Calculated properties

Compound & Symmetry & System & Functional & Density of states within about 0.4 eV of the Fermi level [states/eV per atom] \\
\hline
Y2ZnAl & Fm-3m & Ga substituting for Zn, 1 in 8 & DFT-PBEsol & 0.635 \\